Calculated properties

According to PBEsol+D3, a neutral In vacancy in a sheet of InSiS3 (30-atom cell, from the pure elements) has a formation energy of 1.92 eV.